First-principles data

* CrSiTe3 (R-3), 2D slab, 1 layer: hybrid DFT (HSE06) conduction band minimum below the vacuum level 4.19 eV